First-principles data

optB88-vdW gives neutral V<sub>Te</sub> in AgBa<sub>2</sub>CuF<sub>2</sub>Te<sub>2</sub> (P-4m2) (32 atoms per supercell, pure elements as reference) (remark: doubtful: it includes the strain energy of another functional's geometry) an E<sub>f</sub> of 1.5 eV.

r2SCAN predicts that a neutral O interstitial in Hf3Zr3CN5 (Pmm2) (24-atom cell, from the pure elements) has an E<sub>f</sub> of -0.3 eV.

rVV10 gives a neutral Zr vacancy in ZrNi4Ag (F-43m) (24-atom cell, from the pure elements) an E<sub>f</sub> of 4.8 eV.

r2SCAN+rVV10 gives a neutral Cs vacancy (next to 2 Cs, 6 Rb and 6 Sb) in Cs3Rb2CuSb2 (R-3m) (32-atom cell, from the pure elements) (remark: doubtful: it includes the strain energy of another functional's geometry) an E<sub>f</sub> of 1.1 eV.

HSE06 predicts that neutral V<sub>Nb</sub> (site 1 of 3) in CMo<sub>5</sub>N<sub>7</sub>Nb<sub>3</sub> (Pm) (32 atoms per supercell, pure elements as reference) (remark: doubtful: it includes the strain energy of another functional's geometry) has an E<sub>f</sub> of 2.5 eV.

PBEsol predicts that neutral V<sub>Sc</sub> in InRu<sub>3</sub>Sc<sub>2</sub> (Cmmm) (24 atoms per supercell, pure elements as reference) has an E<sub>f</sub> of 4.2 eV.

HSE06 predicts that neutral V<sub>Ti</sub> in Hf<sub>2</sub>InNTi (P4/mmm) (30 atoms per supercell, pure elements as reference) (remark: doubtful: it includes the strain energy of another functional's geometry) has an E<sub>f</sub> of 2.0 eV.

MACE-MPA-0 (machine-learned potential) predicts that neutral B<sub>i</sub> in Fe<sub>4</sub>GaGe<sub>3</sub> (R3) (32 atoms per supercell, pure elements as reference) has an E<sub>f</sub> of 1.1 eV.

vdW-DF2 predicts that neutral V<sub>Se</sub> (site 4 of 7) in Al<sub>4</sub>BaSe<sub>7</sub> (Pc) (24 atoms per supercell, pure elements as reference) (remark: doubtful: it includes the strain energy of another functional's geometry) has an E<sub>f</sub> of 2.6 eV.

LDA predicts that neutral P<sub>V</sub> (8-fold site) in P<sub>3</sub>V<sub>5</sub> (P6<sub>3</sub>/mcm) (32-atom supercell, P-rich conditions) (remark: doubtful: it includes the strain energy of another functional's geometry) has an E<sub>f</sub> of 1.4 eV.

r2SCAN predicts that a neutral Y vacancy (14-fold site) in Y3GaN (Cmcm) (30-atom cell, from the pure elements) has an E<sub>f</sub> of 3.0 eV.

HSE06 gives neutral V<sub>Ba</sub> in Au<sub>4</sub>Ba<sub>3</sub>Pd<sub>4</sub> (I-42m) (33 atoms per supercell, pure elements as reference) (remark: doubtful: it includes the strain energy of another functional's geometry) an E<sub>f</sub> of 3.2 eV.

r2SCAN predicts that neutral F<sub>i</sub> in CdRb<sub>2</sub>SnTe<sub>4</sub> (I-42m) (32 atoms per supercell, pure elements as reference) (remark: doubtful) has an E<sub>f</sub> of -1.9 eV.

optB88-vdW predicts that neutral Si<sub>C</sub> in CSi<sub>5</sub>Sn<sub>2</sub> (Pm) (32 atoms per supercell, pure elements as reference) (remark: doubtful: it includes the strain energy of another functional's geometry) has an E<sub>f</sub> of -2.5 eV.

PET-OMAD-S (machine-learned potential) gives neutral V<sub>Sr</sub> in Ge<sub>3</sub>RuSr (P6<sub>3</sub>/mmc) (30 atoms per supercell, pure elements as reference) an E<sub>f</sub> of 2.6 eV.

HSE06 gives neutral V<sub>Cu</sub> (8-fold site) in Cu<sub>2</sub>Ga<sub>2</sub>NiPdZr<sub>2</sub> (P-4m2) (32 atoms per supercell, pure elements as reference) (remark: doubtful: it includes the strain energy of another functional's geometry) an E<sub>f</sub> of 0.0 eV.